First-principles data

We ran r²SCAN+rVV10 on anatase TiO2 with 2 Nd for Ti and 1 O vacancy in 16 formula units (lowest arrangement found, stress-free, space group P1) (remark: not checked against measurements) and found that its mean bond distance around Nd is 2.315 Å, its effective number of nearest neighbors around Nd is 5.7, its mean bond distance around Ti is 1.927 Å and its effective number of nearest neighbors around Ti is 5.5.
We ran r²SCAN+rVV10 on the 4H polytype of NdLuO3 (P1 space group, no applied stress) (remark: not checked against measurements; the 4H hexagonal cell is probably only metastable; the 4H hexagonal cell is partly reconstructed; the 4H hexagonal cell's phonons weren't tested) and found that its mean bond distance around Nd is 2.369 Å, its effective number of nearest neighbors around Nd is 5.5, its mean bond distance around Lu is 2.198 Å and its effective number of nearest neighbors around Lu is 5.6.